Simulation summary

formula & space group & system & functional & remark & result \\
\hline
rhombohedral Au1 Sb1 Sn2 & R-3m & (10-10) surface plane, film thickness 3.6 Å & DFT-HSE06 & - & density of states N(E) averaged over approximately E_F ± 0.2 eV 0.292 states/eV per atom \\
trigonal Bi1 Cd1 Cl6 K1 & P312 & - & MACE-MPA-0 (machine-learned potential) & - & mean atomic volume 33 Å3/atom \\
monoclinic S6 Ta1 W2 & Cm & - & HSE06+D3(BJ) & doubtful: the average over energy may be far from the value at the Fermi level itself, and can even change the other way & density of states N(E) averaged over approximately E_F ± 0.4 eV 0.204 states/eV per atom \\
orthorhombic Pt2 W1 & Immm & indium atom occupying a platinum lattice site, 25% In doping & DFT-PBEsol & - & density of states N(E) averaged over approximately E_F ± 0.4 eV 0.638 states/eV per atom \\
tetragonal Au2 Nb2 V1 & I4/mmm & neutral niobium-on-gold antisite, vs. pure elements, 25 atoms/cell & optPBE-vdW & doubtful: it includes the strain energy of another functional's geometry & formation enthalpy 1.0 eV \\
TaNbO5 & C2 & - & DFT-HSE06 & - & calculated maximum gap around the Fermi energy 4.289 eV; calculated electronic gap between occupied and empty levels 4.289 eV \\
RuSeTe & P213 & (001) surface, 6.2 Å film & DFT-PBEsol & - & ionization potential 4.8 eV \\
tetragonal Au2 Pt1 Zn1 & P4mm & aluminum atom occupying a zinc lattice site, 12.5% Al doping & DFT-HSE06 & - & density of states N(E) averaged over approximately E_F ± 0.4 eV 0.251 states/eV per atom \\
monoclinic Ir1 La2 O6 Zn1 & P2_1/c & (010) surface plane, film thickness 5.7 Å & DFT-r2SCAN & - & surface energy 1.4 J/m^2 \\
CrRu2 & P63/mmc & (10-10) surface, 10.7 Å film & DFT (LDA) & - & magnetic moment 0.2 Bohr magnetons per atom \\
orthorhombic LaYO3 & Pnma & (100) surface plane, film thickness 12.1 Å & DFT-r2SCAN & - & surface energy 1.1 J/m^2 \\
monoclinic Ba2 La1 O9 Ti3 & P2/m & - & DFT-PBEsol & - & density of states N(E) averaged over approximately E_F ± 0.4 eV 0.219 states/eV per atom \\
monoclinic Bi1 Cu1 Se3 Sr1 & P2_1/m & (010) surface plane, film thickness 4.1 Å & HISS+SOC & - & calculated E_g (direct) 2.200 eV \\
rhombohedral Al4 As4 Cd1 Se1 & R3m & - & LAK & - & average electron effective mass 0.36 m0 \\
rhombohedral Ca4 Pd1 Pt2 & R-3m & - & HISS+SOC & - & density of states N(E) averaged over approximately E_F ± 0.4 eV 0.281 states/eV per atom \\
tetragonal Al3 Au1 Ru2 & P4/mmm & (110) surface plane, film thickness 8.7 Å & DFT-r2SCAN & - & density of states N(E) averaged over approximately E_F ± 0.2 eV 0.363 states/eV per atom \\